Within PBE0-D3(BJ), the gas-phase reaction GaMeF2 → GaMeF + F (remark: not checked against measurements) is found to have a BDE at 298 K of 519.2 kJ mol⁻¹ and a reaction entropy at 298 K and 1 bar of 139 J/(mol K).
the gas-phase reaction MoCp2H2 → MoCp2H + H was studied in PBE0-D3(BJ) (remark: not checked against measurements), where its BDE at 298 K equals 269.0 kJ mol⁻¹ and its reaction entropy at 298 K and 1 bar equals 124 J/(mol K).